- baddeleyite-type HfO2, substitutional Tc impurity at the Hf site, charge +2, spin 1/2, about C1 symmetry, nucleus: O with 1 Tc at 1.99 Å and 3 Hf at 2.21 to 2.33 Å, 1.99 Å from the atom with the most spin: r²SCAN on HSE06 geometries oxygen-17 quadrupole coupling constant (QCC) -4.77 MHz, local spin population from Voronoi analysis 0.023 electrons